Computed values

At the r²SCAN+rVV10 level, monoclinic Sn2GeTe3 (Pm, no. 6) shows a nearest neighbours (Ge–Te) of 2.81 Å and a nearest neighbours (Sn–Te) of 3.03 Å. According to r²SCAN, Li7Ba2 (R-3m) has a nearest neighbours (Li–Li) of 3.06 Å and a nearest neighbours (Li–Ba) of 3.81 Å.